Simulation summary

KV3O8 (space group P21/m, No. 11) by r2SCAN => crystal density 3.32 g cm⁻³, signed distance to the hull of all other phases (positive above) -7 meV per atom, E_coh 5.66 eV/atom